Simulation summary

Q: What does HSE06's form give for argutite (GeO2)?
A: The fraction of exact exchange satisfying Koopmans' condition is 33.5 % and the level of the hole's orbital when empty less that when filled, in HSE06 is -0.79 eV.